We ran rVV10 on Zr2SSe2Te [P3m1, No. 156] and found that its a-axis length is 3.759 Å and its unit-cell edge length c is 13.10 Å. We ran DFT-PBEsol on Ag2MgGeS4 [Ama2] and found that its a-axis length is 8.041 Å, its b-axis length is 7.972 Å, its unit-cell edge length c is 10.88 Å, its ρ is 4.201 g/cm^3, its mean nearest-neighbour distance is 2.321 Å and its average nearest-neighbor distance around S (CN = 4) is 2.425 Å. When CsCl-type TiCo is calculated with DFT-PBE, the a-axis length is 2.981 Å, the ρ is 6.696 g/cm^3, the mean nearest-neighbour distance is 2.582 Å and the minimum distance between any two atoms is 2.582 Å. As measured, it has a = 2.993 Å (B2). When Si_Ge (site 1 of 2) in LiGe [I4_1/amd, No. 141] (dopant: Si, 8.33%) is calculated with DFT-PBEsol, the a-axis length is 4.004 Å, the unit-cell edge length c is 22.86 Å, the average distance from the dopant site to its 12 nearest neighbors is 2.756 Å and the ΔV_atom/V_atom is -0.628 %. We ran DFT (LDA) on HfZrAs4 [Pmn2_1, No. 31] and found that its a-axis length is 3.633 Å, its b-axis length is 6.705 Å, its unit-cell edge length c is 8.890 Å, its ρ is 8.732 g/cm^3, its mean nearest-neighbour distance is 2.679 Å and its minimum distance between any two atoms is 2.555 Å. We ran DFT-PBEsol on Li substituting for Ni in Pt3NiAl4 [R3] (1 in 4) and found that its a-axis length is 6.819 Å, its unit-cell edge length c is 8.348 Å, its average distance from the dopant site to its 7 nearest neighbors is 2.658 Å and its ΔV_atom/V_atom is 0.811 %. We ran DFT-PBE on Zn3Al2O6 [Cm] and found that its a-axis length is 5.444 Å, its b-axis length is 3.142 Å, its unit-cell edge length c is 14.11 Å, its ρ is 4.804 g/cm^3, its mean nearest-neighbour distance is 1.946 Å and its average nearest-neighbor distance around Al (CN = 5) is 1.948 Å. We ran DFT-PBE on Ag substituting for Sr in SrCu2O2 [Fddd] (1 in 6) and found that its a-axis length is 7.947 Å, its b-axis length is 8.057 Å, its unit-cell edge length c is 9.521 Å, its average distance from the dopant site to its 6 nearest neighbors is 2.861 Å and its ΔV_atom/V_atom is 0.232 %. We ran PBE+D3(BJ) on PbZnSSe [P3m1, No. 156] and found that its a-axis length is 3.921 Å and its unit-cell edge length c is 15.17 Å. We ran DFT (LDA) on NbAs [I41md] and found that its a-axis length is 3.422 Å, its unit-cell edge length c is 11.54 Å, its ρ is 8.245 g/cm^3, its mean nearest-neighbour distance is 2.591 Å and its minimum distance between any two atoms is 2.591 Å. As measured, NbAs (I41md) has a = 3.452, c = 11.68 Å (NbAs type) and a density of 7.93 g/cm³ (tetragonal). We ran DFT-PBE on ZnAuGe2 [Pmn2_1, No. 31] and found that its a-axis length is 4.003 Å, its b-axis length is 6.515 Å, its unit-cell edge length c is 5.829 Å, its ρ is 8.906 g/cm^3, its mean nearest-neighbour distance is 2.664 Å and its minimum distance between any two atoms is 2.605 Å. We ran DFT-r2SCAN on In substituting for Si in beta-Si3N4 [P63/m] (8.33% In) and found that its a-axis length is 7.728 Å, its unit-cell edge length c is 2.954 Å, its average distance from the dopant site to its 4 nearest neighbors is 2.021 Å and its ΔV_atom/V_atom is 4.979 %.